## amorphous gallium-germanium-arsenic-selenium (23 at.% Ga, 21 at.% Ge, 23 at.% As and 33 at.% Se)
r2SCAN with HSE06's shift results
remark: a learned potential made the glass
real part of the refractive index at 1550 nm: 3.517

## amorphous germanium-sulfur (46 at.% Ge and 54 at.% S)
r2SCAN with HSE06's shift results
remark: a learned potential made the glass
real part of the refractive index at 1550 nm: 2.865

## amorphous As38Ge27Se35
r2SCAN with HSE06's shift results
remark: a learned potential made the glass
real part of the refractive index at 1550 nm: 3.244

## amorphous germanium-silicon-tellurium (32 at.% Ge, 29 at.% Si and 39 at.% Te)
r2SCAN with HSE06's shift results
remark: a learned potential made the glass
real part of the refractive index at 1550 nm: 4.158

## amorphous Ge45Si18Se37
r2SCAN with HSE06's shift results
remark: a learned potential made the glass
real part of the refractive index at 1550 nm: 3.543

## amorphous antimony-tellurium-selenium (31 at.% Sb, 62 at.% Te and 7 at.% Se)
r2SCAN with HSE06's shift results
remark: a learned potential made the glass
real part of the refractive index at 1550 nm: 4.942

## amorphous arsenic-antimony-tellurium-selenium (26 at.% As, 31 at.% Sb, 11 at.% Te and 32 at.% Se)
r2SCAN with HSE06's shift results
remark: a learned potential made the glass
real part of the refractive index at 1550 nm: 4.152

## amorphous Ge39Sb21Se24S16
r2SCAN with HSE06's shift results
remark: a learned potential made the glass
real part of the refractive index at 1550 nm: 4.015

## amorphous indium-germanium-tellurium-sulfur (19 at.% In, 30 at.% Ge, 36 at.% Te and 15 at.% S)
r2SCAN with HSE06's shift results
remark: a learned potential made the glass
real part of the refractive index at 1550 nm: 4.267

## amorphous germanium-arsenic-tellurium (33 at.% Ge, 8 at.% As and 59 at.% Te)
r2SCAN with HSE06's shift results
remark: a learned potential made the glass
real part of the refractive index at 1550 nm: 4.259

## amorphous As$_3$S$_7$
r2SCAN with HSE06's shift results
remark: a learned potential made the glass
real part of the refractive index at 1550 nm: 2.321

## amorphous germanium-silicon-antimony-tellurium (28 at.% Ge, 6 at.% Si, 7 at.% Sb and 59 at.% Te)
r2SCAN with HSE06's shift results
remark: a learned potential made the glass
real part of the refractive index at 1550 nm: 4.396